Formula	Space group	Method	Remark	Result
SnGe2SiO8	P-4	r2SCAN meta-GGA	-	shear modulus (VRH average) 14.16 GPa; E_Hill 35.53 GPa; elastic constant C11 54.22 GPa; elastic constant C12 -10.33 GPa; elastic constant C13 21.96 GPa
lutetium oxide fluoride	Pnma	PET-OMAD-S (machine-learned potential)	doubtful: it relaxed to a cell whose proportions differ from the given one's by over 8%	shear modulus (VRH average) 73.73 GPa; E_Hill 183.5 GPa; Poisson's ratio (Hill) 0.244; longitudinal sound velocity vl (polycrystalline) 4.915 km/s; speed of sound (shear waves, polycrystal) 2.859 km/s; Debye temperature from elastic constants 402.8 K
MgCdAl4O8	F-43m	MACE-MPA-0 (machine-learned potential)	-	shear modulus (VRH average) 74.37 GPa; E_Hill 195.4 GPa; highest zone-center phonon frequency of the computed cell 790.8 cm^-1; excess enthalpy over a mechanical mixture of Fd-3m CdAl2O4 and Fd-3m MgAl2O4 19.06 meV atom⁻¹; Poisson's ratio (Hill) 0.314; longitudinal sound velocity vl (polycrystalline) 7.991 km/s
CrFePt2	I-4m2	PET-OMat-S (machine-learned potential)	-	shear modulus (VRH average) 121.3 GPa; E_Hill 301.4 GPa; elastic constant C11 321.4 GPa; elastic constant C12 166.9 GPa; elastic constant C13 129.4 GPa; elastic constant C33 274.7 GPa
HfTeH2	R3m	PET-OMAD-S (machine-learned potential)	-	shear modulus (VRH average) 76.62 GPa; E_Hill 179.5 GPa; elastic constant C11 208.7 GPa; elastic constant C12 23.59 GPa; elastic constant C13 32.70 GPa; elastic constant C33 224.7 GPa
La2Cu3Si	Pmm2	SevenNet-l3i5 (machine-learned potential)	-	shear modulus (VRH average) 19.67 GPa; E_Hill 54.19 GPa; Poisson's ratio (Hill) 0.378; longitudinal sound velocity vl (polycrystalline) 3.925 km/s; speed of sound (shear waves, polycrystal) 1.740 km/s; Debye temperature from elastic constants 211.4 K
barium diazide	Fddd	DFT (PBEsol)	-	shear modulus (VRH average) 11.86 GPa; E_Hill 31.79 GPa; Poisson's ratio (Hill) 0.340; longitudinal sound velocity vl (polycrystalline) 3.966 km/s; speed of sound (shear waves, polycrystal) 1.952 km/s
Ca2AgInSe4	I-42m	PET-OMAD-S (machine-learned potential)	-	shear modulus (VRH average) 4.32 GPa; E_Hill 12.52 GPa; elastic constant C11 45.49 GPa; elastic constant C12 39.91 GPa; elastic constant C13 36.37 GPa; elastic constant C33 46.20 GPa